Simulation summary

## BeNi in #221
PBEsol results
remark: not checked against measurements; the lattice has imaginary phonons at 295 K in one or more functionals
Fermi surface area (both spin channels included): 42.7 Å⁻²
Fermi velocity averaged over the Fermi surface: 6.26 ×10⁵ m/s
electronic density of states at the Fermi energy, N(E_F): 0.656 states/(eV atom)

## L12 AuCu₃ in #221
TASK results
remark: not checked against measurements
Fermi surface area (both spin channels included): 34.6 Å⁻²
Fermi velocity averaged over the Fermi surface: 11.7 ×10⁵ m/s
electronic density of states at the Fermi energy, N(E_F): 0.253 states/(eV atom)

## L11 CuPt in #166
r²SCAN + SOC results
remark: not checked against measurements
Fermi surface area (both spin channels included): 34.2 Å⁻²
Fermi velocity averaged over the Fermi surface: 7.78 ×10⁵ m/s
electronic density of states at the Fermi energy, N(E_F): 0.383 states/(eV atom)

## AlTiAu₂ in #225
TASK results
remark: not checked against measurements; the lattice has imaginary phonons at 295 K in one or more functionals
Fermi surface area (both spin channels included): 22.6 Å⁻²
Fermi velocity averaged over the Fermi surface: 6.27 ×10⁵ m/s
electronic density of states at the Fermi energy, N(E_F): 0.390 states/(eV atom)

## hcp Ca
RPBE results
remark: not checked against measurements
Fermi surface area (both spin channels included): 16.6 Å⁻²
Fermi velocity averaged over the Fermi surface: 4.73 ×10⁵ m/s
electronic density of states at the Fermi energy, N(E_F): 1.19 states/(eV atom)

## SnCu₃ in #194
HSE06 results
remark: not checked against measurements
Fermi surface area (both spin channels included): 30.6 Å⁻²
Fermi velocity averaged over the Fermi surface: 12.9 ×10⁵ m/s
electronic density of states at the Fermi energy, N(E_F): 0.210 states/(eV atom)

## Nb₂B₃ in #63
r2SCAN results
remark: not checked against measurements
Fermi surface area (both spin channels included): 28.3 Å⁻²
Fermi velocity averaged over the Fermi surface: 7.07 ×10⁵ m/s
electronic density of states at the Fermi energy, N(E_F): 0.271 states/(eV atom)

## beta-ZrSi in #63
LAK results
remark: not checked against measurements
Fermi surface area (both spin channels included): 13.1 Å⁻²
Fermi velocity averaged over the Fermi surface: 6.47 ×10⁵ m/s
electronic density of states at the Fermi energy, N(E_F): 0.239 states/(eV atom)

## Cu₂YSi₂ in #139
TASK results
remark: not checked against measurements
Fermi surface area (both spin channels included): 18.4 Å⁻²
Fermi velocity averaged over the Fermi surface: 8.80 ×10⁵ m/s
electronic density of states at the Fermi energy, N(E_F): 0.218 states/(eV atom)

## Ag₃Pt in #221
LAK results
remark: not checked against measurements
Fermi surface area (both spin channels included): 28.7 Å⁻²
Fermi velocity averaged over the Fermi surface: 11.5 ×10⁵ m/s
electronic density of states at the Fermi energy, N(E_F): 0.286 states/(eV atom)

## Ti₅Si₃ in #193
HSE06 results
remark: not checked against measurements; this method has a lower state, which isn't used
Fermi surface area (both spin channels included): 12.9 Å⁻²
Fermi velocity averaged over the Fermi surface: 3.90 ×10⁵ m/s
electronic density of states at the Fermi energy, N(E_F): 0.323 states/(eV atom)

## Co₂CaSi₂ in #139
PBEsol results
remark: not checked against measurements
Fermi surface area (both spin channels included): 20.5 Å⁻²
Fermi velocity averaged over the Fermi surface: 5.08 ×10⁵ m/s
electronic density of states at the Fermi energy, N(E_F): 0.386 states/(eV atom)

## Ag₂SrSi₂ in #139
r²SCAN + SOC results
remark: not checked against measurements
Fermi surface area (both spin channels included): 19.8 Å⁻²
Fermi velocity averaged over the Fermi surface: 9.03 ×10⁵ m/s
electronic density of states at the Fermi energy, N(E_F): 0.277 states/(eV atom)

## LiPdIn2 in Fm-3m
HSE06 results
remark: not checked against measurements
Fermi surface area (both spin channels included): 24.8 Å⁻²
Fermi velocity averaged over the Fermi surface: 13.8 ×10⁵ m/s
electronic density of states at the Fermi energy, N(E_F): 0.209 states/(eV atom)

## tetragonal Mo₂N
HSE06 results
remark: not checked against measurements; the lattice has imaginary phonons at 295 K in one or more functionals
Fermi surface area (both spin channels included): 36.1 Å⁻²
Fermi velocity averaged over the Fermi surface: 5.55 ×10⁵ m/s
electronic density of states at the Fermi energy, N(E_F): 0.531 states/(eV atom)

## Hf2Ni2Sn in P4/mbm
r²SCAN + SOC results
remark: not checked against measurements; the lattice has imaginary phonons at 295 K in one or more functionals
Fermi surface area (both spin channels included): 17.7 Å⁻²
Fermi velocity averaged over the Fermi surface: 5.22 ×10⁵ m/s
electronic density of states at the Fermi energy, N(E_F): 0.370 states/(eV atom)

## TiRh3 in Pm-3m
RPBE results
remark: not checked against measurements
Fermi surface area (both spin channels included): 42.9 Å⁻²
Fermi velocity averaged over the Fermi surface: 4.99 ×10⁵ m/s
electronic density of states at the Fermi energy, N(E_F): 0.957 states/(eV atom)

## Ta2Be in I4/mcm
TASK results
remark: not checked against measurements
Fermi surface area (both spin channels included): 24.9 Å⁻²
Fermi velocity averaged over the Fermi surface: 4.76 ×10⁵ m/s
electronic density of states at the Fermi energy, N(E_F): 0.519 states/(eV atom)

## cubic ZrAl₃
PBEsol results
remark: not checked against measurements
Fermi surface area (both spin channels included): 32.2 Å⁻²
Fermi velocity averaged over the Fermi surface: 8.76 ×10⁵ m/s
electronic density of states at the Fermi energy, N(E_F): 0.424 states/(eV atom)

## β-AlLi
PBEsol results
remark: not checked against measurements
Fermi surface area (both spin channels included): 9.92 Å⁻²
Fermi velocity averaged over the Fermi surface: 5.94 ×10⁵ m/s
electronic density of states at the Fermi energy, N(E_F): 0.215 states/(eV atom)

## Ta₃B₂ in #127
LAK results
remark: not checked against measurements
Fermi surface area (both spin channels included): 19.8 Å⁻²
Fermi velocity averaged over the Fermi surface: 7.12 ×10⁵ m/s
electronic density of states at the Fermi energy, N(E_F): 0.237 states/(eV atom)

## PdLa in #63
LAK results
remark: not checked against measurements
Fermi surface area (both spin channels included): 24.5 Å⁻²
Fermi velocity averaged over the Fermi surface: 5.78 ×10⁵ m/s
electronic density of states at the Fermi energy, N(E_F): 0.695 states/(eV atom)

## Zr₂Si in #140
RPBE results
remark: not checked against measurements
Fermi surface area (both spin channels included): 16.6 Å⁻²
Fermi velocity averaged over the Fermi surface: 4.56 ×10⁵ m/s
electronic density of states at the Fermi energy, N(E_F): 0.516 states/(eV atom)

## L12 In₃Y
TASK results
remark: not checked against measurements
Fermi surface area (both spin channels included): 27.5 Å⁻²
Fermi velocity averaged over the Fermi surface: 10.6 ×10⁵ m/s
electronic density of states at the Fermi energy, N(E_F): 0.456 states/(eV atom)

## theta-TaN in #187
r²SCAN + SOC results
remark: not checked against measurements
Fermi surface area (both spin channels included): 0.453 Å⁻²
Fermi velocity averaged over the Fermi surface: 4.29 ×10⁵ m/s
electronic density of states at the Fermi energy, N(E_F): 0.0155 states/(eV atom)

## NbAu2 in P6/mmm
r²SCAN + SOC results
remark: not checked against measurements; the lattice has imaginary phonons at 295 K in one or more functionals
Fermi surface area (both spin channels included): 17.4 Å⁻²
Fermi velocity averaged over the Fermi surface: 7.78 ×10⁵ m/s
electronic density of states at the Fermi energy, N(E_F): 0.264 states/(eV atom)

## B2 ReTi
LAK results
remark: not checked against measurements
Fermi surface area (both spin channels included): 49.3 Å⁻²
Fermi velocity averaged over the Fermi surface: 7.34 ×10⁵ m/s
electronic density of states at the Fermi energy, N(E_F): 0.780 states/(eV atom)

## WAl₅ in #182
r2SCAN results
remark: not checked against measurements
Fermi surface area (both spin channels included): 12.4 Å⁻²
Fermi velocity averaged over the Fermi surface: 8.21 ×10⁵ m/s
electronic density of states at the Fermi energy, N(E_F): 0.153 states/(eV atom)

## ScNiAl₂ in #63
LAK results
remark: not checked against measurements
Fermi surface area (both spin channels included): 19.2 Å⁻²
Fermi velocity averaged over the Fermi surface: 5.57 ×10⁵ m/s
electronic density of states at the Fermi energy, N(E_F): 0.385 states/(eV atom)

## Ni2Ga3 in P-3m1
r²SCAN + SOC results
remark: not checked against measurements
Fermi surface area (both spin channels included): 23.0 Å⁻²
Fermi velocity averaged over the Fermi surface: 8.30 ×10⁵ m/s
electronic density of states at the Fermi energy, N(E_F): 0.266 states/(eV atom)

## V2B3 in Cmcm
LAK results
remark: not checked against measurements
Fermi surface area (both spin channels included): 30.3 Å⁻²
Fermi velocity averaged over the Fermi surface: 4.45 ×10⁵ m/s
electronic density of states at the Fermi energy, N(E_F): 0.389 states/(eV atom)

## Heusler AlTaNi₂
r2SCAN results
remark: not checked against measurements; the lattice has imaginary phonons at 295 K in one or more functionals
Fermi surface area (both spin channels included): 25.5 Å⁻²
Fermi velocity averaged over the Fermi surface: 4.32 ×10⁵ m/s
electronic density of states at the Fermi energy, N(E_F): 0.502 states/(eV atom)